formula; symmetry; case; theory; net spin moment [μB/atom]
Co5Fe; -; (010) thin film, about 10 Å thick, with Pt for the outermost Co; hybrid DFT (HSE06); 1.56
Ni5Pt2Rh; I4/mmm; -; AM05; 0.53
FeMnSi2; P21; -; vdW-DF2; 0.23
Rh3Co4; R-3m; -; DFT (LDA); 1.09